DFT results

Calculations on P42/mmc PtS(101) on P21 HfZrO4(001) [ferroelectric hafnia (100)] with r2SCAN+rVV10 yield an ideal work of separation of 0.98 J/m2, a shortest nearest-neighbour distance across the interface of 2.14 Å and an interfacial dipole shift of 0.43 eV. With r2SCAN+rVV10, we obtain for C2/m Ni3Sn4(001) on P-4m2 AlInAs2(100) [zincblende (110)] (remark: this method failed a lab check: work of separation) an ideal work of separation of 1.21 J/m2. With r2SCAN+rVV10, we obtain for a film of TeO$_2$ (100) (P4$_1$2$_1$2) on Zr$_3$GeO$_8$ (001) (I$\bar{4}$2m) an ideal work of separation of 0.67 J/m2, a shortest nearest-neighbour distance across the interface of 2.25 Å and an interfacial dipole shift of -0.62 eV. With r2SCAN+rVV10, we obtain for a film of Se (10$\bar{1}$0) (P3$_1$21) on CaSnF$_6$ (01$\bar{1}$2) (R$\bar{3}$) an ideal work of separation of 0.25 J/m2, a shortest nearest-neighbour distance across the interface of 2.74 Å and an interfacial dipole shift of -0.35 eV. With r2SCAN+rVV10, we obtain for a film of RbTmS$_2$ (0001) (R$\bar{3}$m) on YF$_3$ (101) (Pnma) an ideal work of separation of 0.25 J/m2, a shortest nearest-neighbour distance across the interface of 2.96 Å and an interfacial dipole shift of -0.68 eV. Calculations on a film of InGaO$_3$ (10$\bar{1}$2) (P6$_3$/mmc) on HgCdTe$_2$ (001) (P$\bar{4}$m2) [zincblende (100)] with r2SCAN+rVV10 yield an ideal work of separation of 0.43 J/m2, a shortest nearest-neighbour distance across the interface of 2.55 Å and an interfacial dipole shift of 0.92 eV. Calculations on Fm-3m GeTe(100) on Pnnm OsSb2(101) with r2SCAN+rVV10 yield an ideal work of separation of 1.28 J/m2, a shortest nearest-neighbour distance across the interface of 2.41 Å and an interfacial dipole shift of -0.49 eV. With r2SCAN+rVV10, we obtain for a film of Ta$_3$N$_5$ (110) (Cmcm) on Bi$_2$GeO$_5$ (100) (Cmc2$_1$) an ideal work of separation of 1.78 J/m2, a shortest nearest-neighbour distance across the interface of 2.03 Å and an interfacial dipole shift of -0.37 eV. With r2SCAN+rVV10, we obtain for Pm-3m RbMnF3(100) on Fm-3m GeTe(100) an ideal work of separation of 0.54 J/m2, a shortest nearest-neighbour distance across the interface of 2.90 Å and an interfacial dipole shift of 0.46 eV. Calculations on a film of Cu$_2$ZnSiS$_4$ (010) (Pmn2$_1$) on Bi$_2$Se$_3$O$_{10}$ (110) (C2/c) with r2SCAN+rVV10 yield an ideal work of separation of 0.23 J/m2, a shortest nearest-neighbour distance across the interface of 2.10 Å and an interfacial dipole shift of 0.82 eV. With r2SCAN+rVV10, we obtain for a film of HfSiS (001) (P4/nmm) on MgTe$_2$ (100) (Pa$\bar{3}$) (remark: this method failed a lab check: work of separation) an ideal work of separation of 0.37 J/m2. Calculations on Os (0001) on an YF$_3$ (001) substrate with r2SCAN+rVV10 (remark: this method failed a lab check: a work of adhesion's change between two substrates) yield an ideal work of separation of 0.73 J/m2, a W$_{adh}$ (upper limit 2 × metal surface energy) of 0.73 J/m2 and a contact angle of 143 degrees. Calculations on a film of BaMoO$_4$ (101) (I4$_1$/a) on InTaO$_4$ (010) (P2/c) with r2SCAN+rVV10 yield an ideal work of separation of 0.75 J/m2, a shortest nearest-neighbour distance across the interface of 2.21 Å and an interfacial dipole shift of -1.99 eV. Calculations on a film of HgIn (10$\bar{1}$4) (R$\bar{3}$m) on YInO$_3$ (11$\bar{2}$0) (P6$_3$cm) with r2SCAN+rVV10 (remark: this method failed a lab check: work of separation) yield an ideal work of separation of 0.96 J/m2. Calculations on Pm-3m TiRu(110) on R-3m KDyS2(10-14) with r2SCAN+rVV10 (remark: this method failed a lab check: work of separation) yield an ideal work of separation of 1.50 J/m2. Calculations on F-43m CdS(100) on I-42d MgSiAs2(001), fit 2 with r2SCAN+rVV10 yield a work of separation W$_{sep}$ of 2.18 J/m2, a smallest atom-to-atom distance between the two slabs of 2.23 Å and a potential step due to the interface dipole of 1.11 eV. Calculations on Fd-3m LaRu2(111) on Fm-3m Th(111) with r2SCAN+rVV10 yield an ideal work of separation of 3.15 J/m2, a shortest nearest-neighbour distance across the interface of 2.41 Å and a contact potential of -0.77 eV. With r2SCAN+rVV10, we obtain for Pm-3m LuPd(110) on P63/m Si3N4(10-10) (remark: this method failed a lab check: work of separation) an ideal work of separation of 2.93 J/m2. Calculations on P42/nmc ZrO2(101) on R-3m Bi2GeTe4(0001) with r2SCAN+rVV10 yield an ideal work of separation of 0.38 J/m2, a shortest nearest-neighbour distance across the interface of 2.97 Å and an interfacial dipole shift of 0.13 eV. Calculations on a film of HgIn (01$\bar{1}$2) (R$\bar{3}$m) on Y$_2$O$_3$ (110) (Ia$\bar{3}$) with r2SCAN+rVV10 (remark: this method failed a lab check: work of separation) yield an ideal work of separation of 0.93 J/m2. With r2SCAN+rVV10, we obtain for a film of B$_{13}$C$_2$ (01$\bar{1}$2) (R$\bar{3}$m) on Po (110) (Pm$\bar{3}$m) an ideal work of separation of 1.75 J/m2, a shortest nearest-neighbour distance across the interface of 2.38 Å and a contact potential of 0.41 eV. With r2SCAN+rVV10, we obtain for a film of TiSe$_2$ (0001) (P$\bar{3}$m1) on Sb$_2$TeSe$_2$ (0001) (R3m) (remark: this method failed a lab check: work of separation) an ideal work of separation of 0.31 J/m2. With r2SCAN+rVV10, we obtain for a film of Hf$_2$Te (001) (C2/m) on Be (10$\bar{1}$0) (P6$_3$/mmc) an ideal work of separation of 1.87 J/m2, a shortest nearest-neighbour distance across the interface of 2.45 Å and a contact potential of -1.15 eV. With r2SCAN+rVV10, we obtain for a film of IrGe (001) (Pnma) on BaMoO$_3$ (100) (Pm$\bar{3}$m) an ideal work of separation of 1.56 J/m2, a shortest nearest-neighbour distance across the interface of 1.89 Å and a contact potential of 1.49 eV. With r2SCAN+rVV10, we obtain for a film of V$_2$AlC (0001) (P6$_3$/mmc) on WS$_2$ (0001) (P6$_3$/mmc) (remark: this method failed a lab check: work of separation) an ideal work of separation of 1.90 J/m2. Calculations on a film of HfO$_2$ (010) (Pbca) on GeSb$_2$Te$_4$ (0001) (R$\bar{3}$m) with r2SCAN+rVV10 yield an ideal work of separation of 0.40 J/m2, a shortest nearest-neighbour distance across the interface of 2.91 Å and an interfacial dipole shift of 0.65 eV. With r2SCAN+rVV10, we obtain for TiN (001) on a MoSi-terminated Mo$_5$Si$_3$ (110) substrate an ideal work of separation of 2.51 J/m2, a W$_{adh}$ (upper limit 2 × metal surface energy) of 2.51 J/m2, a contact angle of 66 degrees and an interfacial separation of 2.07 Å. Calculations on P-3m1 PtSe2(0001) on P-3m1 CaMg2Sb2(0001) with r2SCAN+rVV10 (remark: this method failed a lab check: work of separation) yield an ideal work of separation of 0.47 J/m2. With r2SCAN+rVV10, we obtain for a film of InN (11$\bar{2}$0) (P6$_3$mc) on Ba$_2$CaWO$_6$ (001) (I4/m) an ideal work of separation of 1.87 J/m2, a shortest nearest-neighbour distance across the interface of 2.02 Å and an interfacial dipole shift of 1.09 eV. With r2SCAN+rVV10, we obtain for a film of Bi$_2$Te$_3$ (0001) (R$\bar{3}$m) on Au$_2$O$_3$ (010) (Fdd2) an ideal work of separation of 0.91 J/m2, a shortest nearest-neighbour distance across the interface of 2.23 Å and an interfacial dipole shift of -1.61 eV. With r2SCAN+rVV10, we obtain for Pm-3m TbHg(110) on P21/c As2Se3(010) (remark: this method failed a lab check: work of separation) an ideal work of separation of 1.67 J/m2. Calculations on a film of Mo (110) (Im$\bar{3}$m) on Sm$_2$O$_2$Te (103) (I4/mmm) with r2SCAN+rVV10 (remark: this method failed a lab check: work of separation) yield an ideal work of separation of 1.86 J/m2.